First-principles data

HSE06 predicts that Mg2LaNbO6 [I4/m] has a calculated E_gap of 2.75 eV.